## amorphous InGaZnO4 bearing 6.9 OH groups per square nanometer, surface In atom (bonded to 5 O, and to Cl of the adsorbate; 1.2 Å below the adsorbate-free surface's top heavy atom) beside reacted TaCl5 (split into Cl4Ta (on In and O) and Cl (on Ga)), adsorbed at an areal density of 0.86/nm²
r²SCAN ΔSCF on r²SCAN+rVV10 geometries results
remark: its lab check passed, but had no case like this; one small patch, and a learned potential made the glass; the surface is metastable, as it has a lower form; its calibration, in a metal, may not carry over; other products may be lower
In 3d5/2 binding energy (referenced to the vacuum level of the adsorbate-free surface, calibrated to one measured line): 449.55 eV